Simulation summary

crystal	symmetry	experiment	functional	modulus of elasticity in shear [GPa]	tensile modulus [GPa]
AlVO4-type AlPO₄	No. 2	AlPO4 (α-quartz type, P3121): shear modulus = 33.02 GPa (298 K, Hill average from single-crystal constants, ultrasonic pulse)	r2SCAN meta-GGA	83	210
V₂P	No. 62	-	r2SCAN meta-GGA	115	294
Ta₈MnB₁₈	No. 166	-	r2SCAN meta-GGA	214	519
TiMn2C	I4/mmm	-	r2SCAN meta-GGA	112	259
FePd7	I4/mmm	-	r2SCAN meta-GGA	66	177
NiBO₂	No. 122	-	r2SCAN+U	102	266
spinel Co₃S₄	-	-	r2SCAN meta-GGA	65	162
CrTiN₂	No. 166	-	r2SCAN meta-GGA	193.3	471
Y₅Bi₃	No. 193	-	r2SCAN+rVV10	35.8	91
Y₃Rh₂Sb₃	No. 11	-	r2SCAN meta-GGA	43	113
Li₂SrF₄	No. 82	-	r2SCAN+rVV10	24	63
Mn₂Al₉	No. 14	-	r2SCAN meta-GGA	71	170
CuAl₃As₂Se₂	No. 115	-	r2SCAN meta-GGA	37	95
Ba₃CaSi₂O₈	No. 164	-	r2SCAN meta-GGA	52	132
FeCoPd14Be16	Fm-3m	-	r2SCAN meta-GGA	96.5	248
Y₂FeMoO₆	No. 14	-	r2SCAN+U	65	172
MnRu₃Si₄	No. 146	-	r2SCAN meta-GGA	111	281
Li₂CdGe	No. 216	-	r2SCAN meta-GGA	33	82
Sc₂WN₄	No. 227	-	r2SCAN meta-GGA	113	289
MgFe₁₀V₆O₂₄	No. 12	-	r2SCAN meta-GGA	57	155
Li₃MgBe₂P₃	No. 107	-	r2SCAN meta-GGA	52	124
Mg15Mo4O21	P63/mcm	-	r2SCAN+U	116	276
TiIrZn	No. 164	-	r2SCAN meta-GGA	60	164
Ba₂OsO₃N	No. 63	-	r2SCAN meta-GGA	61	157